Calculated properties

formula & symmetry & functional & powder d [pm/V] & largest d with pump and harmonic polarised alike [pm/V] & Miller ratio [pm/V] \\
\hline
cadmium zinc sulfide CdZnS$_{2}$ & No. 122 & DFT (r2SCAN) & 11.1 & 15.1 & 0.122 \\